Computed values

formula & space group & method & volume [Å³ per atom] \\
\hline
Pt$_4$Mo & I4/m & r²SCAN & 15.2 \\